First-principles data

unimolecular rate theory on CCSD(T)//PBE0-D3(BJ) predicts that gaseous Al(CH3)I2 (10 Pa in 100 Pa N2) (remark: the same calculation in ωB97M-V missed its lab check on main-group rates) has an upper bound on the total one-step unimolecular decomposition rate constant, as log10(k/s⁻¹), at 100 °C of -28.8.